Calculated properties

DFT-LDA predicts that a stack of two identically oriented WS2 monolayers gliding from the AbA BcB to the AbA CaC arrangement (at +1% biaxial strain, sites lettered from the bottom, anions in capitals) (remark: not checked against measurements) has an in-plane lattice constant held at that of the equally strained single layer of 3.162 angstrom, a change in the electrostatic potential jump, upper minus lower vacuum of 170.1 mV, a 2D ferroelectric polarization (half the magnitude of the out-of-plane dipole change per area on switching) of 0.753 pC/m, an energy barrier for interlayer sliding of 18.32 meV per unit cell, an area-normalized sliding barrier of 2.116 meV/Å^2 and a maximum interfacial shear stress between the sliding layers of 595 MPa.
rev-vdW-DF2 predicts that a 5-layer stack of WSe2 in AbA CaC AcA BaB AbA stacking (sites lettered from the bottom, anions in capitals) (remark: not checked against measurements) has a lattice constant (fixed at the monolayer value) of 3.299 angstrom, an areal binding energy per interlayer interface of 22.79 meV/Å^2, an out-of-plane potential difference (top minus bottom, in vacuum) of 106.4 mV and an OOP 2D polarization (positive when pointing up) of 0.942 pC/m.
rev-vdW-DF2 predicts that a stack of α-In2Se3 (fourfold side down), α-In2Se3 (fourfold side down) and α-In2Se3 (fourfold side up) (bottom to top) in AbBcA CaAbC BaCcB stacking (sites lettered from the bottom, anions in capitals) (remark: not checked against measurements) has a lattice constant (fixed at the monolayer value) of 4.057 angstrom.